Calculated properties

Task: estimate the result of a mean-field microkinetic model on RPBE//rev-vdW-DF2 (worse than guessing on published processes) for thermal atomic layer deposition of HfSi on Si-terminated HfSi(210) (cell setting b < c < a) using Hf(N(CH3)2)4 followed by Si2H6 (doses: 10 Pa for 2 s then 100 Pa for 10 s, with 5 s purges) (remark: this model missed its lab check; growth from the precursor alone may be false; the model has no sink for the precursor's carbon, so any that stays limits growth; saturation is unsure, as dense layers rebuild the surface; no growth of HfSi; that may be false, as this functional puts deposition too far uphill).
Answer: net growth per cycle (GPC) of Hf at 400 °C 0.00 atoms/nm² and net growth per cycle (GPC) of Si at 400 °C 0.00 atoms/nm²